compound  symmetry  experiment  method  result
rock-salt LiCl  -  bulk modulus 29.8 GPa  PBE  incompressibility 32 GPa
zinc-blende ZnO  -  ZnO (P63mc): saturation moment per atom 0.0045 μB (298 K, defect-induced magnetism, 480 nm thick film, maximum versus thickness; bulk is diamagnetic, SQUID magnetometry)  r²SCANh  total magnetic moment per atom 0.0 μB per atom
TaVTe  P4/nmm, No. 129  -  PBE  atomic volume 21 Å3/atom
RbLiTe  P4/nmm, No. 129  -  PBE  total magnetic moment per atom 0.0 μB per atom